Calculated properties

| Crystal | Space group | Theory | Cell volume per atom [Å^3/atom] |
|---|---|---|---|
| Si2SnGe | Pmm2 | r2SCAN | 24.1 |
| InGaSbAs | R3m, #160 | PBEsol | 28.4 |
| MoWMn2Co4P4 | Pm | SevenNet-l3i5 (machine-learned potential) | 11.7 |
| Ag3AuIn4N4I4 | C2, #5 | PBE+D3(BJ) | 24.6 |